{"formula": "In2SeS", "sg": "R3m", "xc": "DFT-LDA", "atomic volume [Å³/atom]": 26.3}
{"formula": "orthorhombic Ti3W2VN6", "sg": "Amm2", "case": "pressurized to 2 GPa", "xc": "DFT-LDA", "atomic volume [Å³/atom]": 9.1}